Calculated properties

CdTe, complex of a Cl substitutional on Te and an In substitutional on Cd, charge 0, atom: Cl with 3 Cd at 2.75 to 2.76 Å and 1 In at 3.31 Å, part of the defect
functional: PBEsol ΔSCF on r²SCAN geometries
remark: such values missed their lab check, which had only other elements
Cl 2p XPS chemical shift vs. Cl on the Te site (q = +1): -0.44 eV